We ran PET-OMAD-S (machine-learned potential) on orthorhombic CsRb₄ICl₄ (Imm2, orthorhombic) and found that its bulk modulus B0 is 14 GPa.
When Sc2BiAsO6 (R3m) is calculated with PBEsol, the bulk modulus B0 is 89 GPa.
We ran MACE-MPA-0 (machine-learned potential) on cubic La₄NiPt₃Bi₄ (P-43m, cubic) and found that its bulk modulus B0 is 82 GPa.
We ran MACE-MPA-0 (machine-learned potential) on hexagonal YNiAs (P6₃/mmc, hexagonal) and found that its bulk modulus B0 is 107 GPa.